{"compound": "β-Si3N4", "space_group": "P63/m", "system": "P on Si's site, charge +1, no free-carrier scattering, 1e20 defects/cm³, 300 K, relaxation-time approximation", "method": "HSE06 (partly with r2SCAN force constants) + T-matrix and Boltzmann transport", "remark": "the same calculation in r2SCAN missed its lab check on dopants that give free carriers; the defect's scattering is probably a little low; this method makes the pure crystal's conductivity far too high", "frequency below which phonons carry 50% of the heat [THz]": 4.7, "phonon mean free path (MFP) at which cumulative κ reaches 50% of the total [nm]": 270}
{"compound": "zinc-blende gallium arsenide", "space_group": "F4̄3m", "system": "substitutional carbon impurity at the gallium site, defect charge -1, conc. 1E20 cm-3, temp. 300 K, relaxation-time approx., w/o free-carrier scattering", "method": "r2SCAN + T-matrix and Boltzmann transport", "remark": "this method missed its lab check on dopants that give free carriers; the defect's scattering is probably a little low", "frequency below which phonons carry 50% of the heat [THz]": 1.4, "phonon mean free path (MFP) at which cumulative κ reaches 50% of the total [nm]": 120}
{"compound": "wurtzite gallium nitride", "system": "substitutional scandium impurity at the gallium site, neutral defects, 1 × 10²⁰ cm⁻³, 300 K, RTA", "method": "PBEsol (partly with r2SCAN force constants) + T-matrix and Boltzmann transport", "remark": "the same calculation in r2SCAN missed its lab check; from a small supercell, whose images affect the defect strongly", "frequency below which phonons carry 50% of the heat [THz]": 2.8, "phonon mean free path (MFP) at which cumulative κ reaches 50% of the total [nm]": 350}
{"compound": "alpha-Al2O3", "space_group": "R-3c", "system": "V on Al's site, charge -1, 3 unpaired electrons, no free-carrier scattering, 1e20 defects/cm³, 300 K, relaxation-time approximation", "method": "r2SCAN + T-matrix and Boltzmann transport", "remark": "this method missed its lab check on dopants that give free carriers; the defect's scattering is probably a little low; leaves out scattering by the defect's spin or reorientation", "frequency below which phonons carry 50% of the heat [THz]": 4.5, "phonon mean free path (MFP) at which cumulative κ reaches 50% of the total [nm]": 58}
{"compound": "cubic boron nitride", "system": "substitutional hydrogen impurity at the nitrogen site, defect charge -2, off-center H resembling an interstitial next to a vacancy, scattering by free carriers excluded, 1e20 defects per cm³, at 300 K within the RTA", "method": "r2SCAN + T-matrix and Boltzmann transport", "remark": "this method missed its lab check on dopants that give free carriers; the defect's scattering is probably a little low", "frequency below which phonons carry 50% of the heat [THz]": 6.4, "phonon mean free path (MFP) at which cumulative κ reaches 50% of the total [nm]": 340}
{"compound": "indium gallium zinc oxide (ZnInGaO₄)", "space_group": "R3m", "system": "substitutional vanadium impurity at the indium site, single-mode RTA at T = 300 K, ordered approximant, net defect charge +2 e, 1×10²⁶ defects/m³, e-ph scattering omitted", "method": "HSE06 (partly with r2SCAN force constants) + T-matrix and Boltzmann transport", "remark": "the same calculation in r2SCAN missed its lab check on dopants that give free carriers; the defect's scattering is probably a little low; the change in the bonds probably reaches beyond the atoms calculated; the real, disordered material conducts heat much less well", "frequency below which phonons carry 50% of the heat [THz]": 1.3, "phonon mean free path (MFP) at which cumulative κ reaches 50% of the total [nm]": 230}
{"compound": "zinc-blende Ge₀.₅Si₀.₅", "system": "nickel in an interstitial position, chemically ordered cell with 1 × 10²⁰ neutral defects per cm³, at 300 K within the relaxation time approximation", "method": "HSE06 (partly with r2SCAN force constants) + T-matrix and Boltzmann transport", "remark": "the same calculation in r2SCAN missed its lab check; the real, disordered material conducts heat much less well; rough, as an atom is too loosely held to be harmonic", "frequency below which phonons carry 50% of the heat [THz]": 1.7, "phonon mean free path (MFP) at which cumulative κ reaches 50% of the total [nm]": 520}
{"compound": "cubic aluminum phosphide", "system": "substitutional zinc impurity at the aluminum site, defect charge -1, conc. 1E20 cm-3, temp. 300 K, relaxation-time approx., w/o free-carrier scattering", "method": "PBEsol (partly with r2SCAN force constants) + T-matrix and Boltzmann transport", "remark": "the same calculation in r2SCAN missed its lab check on dopants that give free carriers; the defect's scattering is probably a little low", "frequency below which phonons carry 50% of the heat [THz]": 2.1, "phonon mean free path (MFP) at which cumulative κ reaches 50% of the total [nm]": 230}
{"compound": "c-boron arsenide", "system": "substitutional gallium impurity at the boron site, neutral defects, 1 × 10²⁰ cm⁻³, 300 K, RTA", "method": "r2SCAN + T-matrix and Boltzmann transport", "remark": "this method missed its lab check", "frequency below which phonons carry 50% of the heat [THz]": 4.4, "phonon mean free path (MFP) at which cumulative κ reaches 50% of the total [nm]": 230}
{"compound": "silicon-I", "system": "substitutional copper, defect charge -1, conc. 1E20 cm-3, temp. 300 K, relaxation-time approx., w/o free-carrier scattering", "method": "HSE06 (partly with r2SCAN force constants) + T-matrix and Boltzmann transport", "remark": "the same calculation in r2SCAN missed its lab check on dopants that give free carriers; rough, as its electronic state depends on the k-points; the force constants are rough", "frequency below which phonons carry 50% of the heat [THz]": 1.2, "phonon mean free path (MFP) at which cumulative κ reaches 50% of the total [nm]": 680}
{"compound": "zinc-blende InP", "space_group": "F-43m", "system": "Al on In's site, neutral, 1e20 defects/cm³, 300 K, relaxation-time approximation", "method": "r2SCAN + T-matrix and Boltzmann transport", "remark": "this method missed its lab check", "frequency below which phonons carry 50% of the heat [THz]": 1.3, "phonon mean free path (MFP) at which cumulative κ reaches 50% of the total [nm]": 500}
{"compound": "3C-silicon carbide", "system": "substitutional tellurium impurity at the carbon site, defect charge +2, conc. 1E20 cm-3, temp. 300 K, relaxation-time approx., w/o free-carrier scattering", "method": "r2SCAN + T-matrix and Boltzmann transport", "remark": "this method missed its lab check on dopants that give free carriers; the defect's scattering is probably a little low; may not be converged in the phonon mesh", "frequency below which phonons carry 50% of the heat [THz]": 2.1, "phonon mean free path (MFP) at which cumulative κ reaches 50% of the total [nm]": 1200}
{"compound": "diamond-cubic germanium", "space_group": "Fd3̄m", "system": "fluorine in an interstitial position, defect charge -1, conc. 1E20 cm-3, temp. 300 K, relaxation-time approx., w/o free-carrier scattering", "method": "HSE06 (partly with r2SCAN force constants) + T-matrix and Boltzmann transport", "remark": "the same calculation in r2SCAN missed its lab check on dopants that give free carriers", "frequency below which phonons carry 50% of the heat [THz]": 1.3, "phonon mean free path (MFP) at which cumulative κ reaches 50% of the total [nm]": 680}
{"compound": "zinc-blende AlAs", "space_group": "F-43m", "system": "Ta on Al's site, neutral, 2 unpaired electrons, 1e20 defects/cm³, 300 K, relaxation-time approximation", "method": "r2SCAN + T-matrix and Boltzmann transport", "remark": "this method missed its lab check; leaves out scattering by the defect's spin or reorientation", "frequency below which phonons carry 50% of the heat [THz]": 2.6, "phonon mean free path (MFP) at which cumulative κ reaches 50% of the total [nm]": 99}
{"compound": "C", "space_group": "Fd-3m", "system": "Rh on C's site, charge +1, no free-carrier scattering, 1e20 defects/cm³, 300 K, relaxation-time approximation", "method": "PBEsol (partly with r2SCAN force constants) + T-matrix and Boltzmann transport", "remark": "the same calculation in r2SCAN missed its lab check on dopants that give free carriers; from a small supercell, whose images affect the defect strongly", "frequency below which phonons carry 50% of the heat [THz]": 12, "phonon mean free path (MFP) at which cumulative κ reaches 50% of the total [nm]": 160}
{"compound": "zinc-blende indium arsenide", "system": "substitutional selenium impurity at the arsenic site, defect charge +1, conc. 1E20 cm-3, temp. 300 K, relaxation-time approx., w/o free-carrier scattering", "method": "HSE06 (partly with r2SCAN force constants) + T-matrix and Boltzmann transport", "remark": "the same calculation in r2SCAN missed its lab check on dopants that give free carriers; the defect's scattering is probably a little low", "frequency below which phonons carry 50% of the heat [THz]": 1.1, "phonon mean free path (MFP) at which cumulative κ reaches 50% of the total [nm]": 440}
{"compound": "β-gallium oxide", "space_group": "C2/m", "system": "substitutional tungsten impurity at the gallium site, BTE-RTA at 300 K, defect density 1e20 cm⁻³, oct. Ga site, defect charge +3, no ph-e scattering", "method": "PBEsol (partly with r2SCAN force constants) + T-matrix and Boltzmann transport", "remark": "the same calculation in r2SCAN missed its lab check on dopants that give free carriers; the defect's scattering is probably a little low; the change in the bonds probably reaches beyond the atoms calculated", "frequency below which phonons carry 50% of the heat [THz]": 2.1, "phonon mean free path (MFP) at which cumulative κ reaches 50% of the total [nm]": 29}
{"compound": "w-aluminum nitride", "system": "substitutional selenium impurity at the nitrogen site, defect charge +1, conc. 1E20 cm-3, temp. 300 K, relaxation-time approx., w/o free-carrier scattering", "method": "PBEsol (partly with r2SCAN force constants) + T-matrix and Boltzmann transport", "remark": "the same calculation in r2SCAN missed its lab check on dopants that give free carriers; the defect's scattering is probably a little low", "frequency below which phonons carry 50% of the heat [THz]": 4.8, "phonon mean free path (MFP) at which cumulative κ reaches 50% of the total [nm]": 120}
{"compound": "zinc-blende aluminum antimonide", "system": "substitutional tellurium impurity at the antimony site, defect charge +1, conc. 1E20 cm-3, temp. 300 K, relaxation-time approx., w/o free-carrier scattering", "method": "HSE06 (partly with r2SCAN force constants) + T-matrix and Boltzmann transport", "remark": "the same calculation in r2SCAN missed its lab check on dopants that give free carriers; the defect's scattering is probably a little low", "frequency below which phonons carry 50% of the heat [THz]": 1.8, "phonon mean free path (MFP) at which cumulative κ reaches 50% of the total [nm]": 290}
{"compound": "wurtzite zinc oxide", "space_group": "P6₃mc", "system": "substitutional zirconium impurity at the zinc site, defect charge +2, conc. 1E20 cm-3, temp. 300 K, relaxation-time approx., w/o free-carrier scattering", "method": "r2SCAN + T-matrix and Boltzmann transport", "remark": "this method missed its lab check on dopants that give free carriers; the defect's scattering is probably a little low; the change in the bonds probably reaches beyond the atoms calculated", "frequency below which phonons carry 50% of the heat [THz]": 2.4, "phonon mean free path (MFP) at which cumulative κ reaches 50% of the total [nm]": 53}
{"compound": "bixbyite In2O3", "space_group": "Ia-3", "system": "interstitial Cu, charge +1, no free-carrier scattering, 1e20 defects/cm³, 300 K, relaxation-time approximation", "method": "HSE06 (partly with r2SCAN force constants) + T-matrix and Boltzmann transport", "remark": "the same calculation in r2SCAN missed its lab check on dopants that give free carriers; the defect's scattering is probably a little low", "frequency below which phonons carry 50% of the heat [THz]": 1.3, "phonon mean free path (MFP) at which cumulative κ reaches 50% of the total [nm]": 84}
{"compound": "monoclinic hafnium oxide", "space_group": "P2₁/c", "system": "substitutional beryllium impurity at the hafnium site, defect charge -2, off-center Be resembling an interstitial next to a vacancy, scattering by free carriers excluded, 1e20 defects per cm³, at 300 K within the RTA", "method": "PBEsol (partly with r2SCAN force constants) + T-matrix and Boltzmann transport", "remark": "the same calculation in r2SCAN missed its lab check on dopants that give free carriers; the defect's scattering is probably a little low; the host's anharmonic force constants fit less well than usual", "frequency below which phonons carry 50% of the heat [THz]": 2.1, "phonon mean free path (MFP) at which cumulative κ reaches 50% of the total [nm]": 30}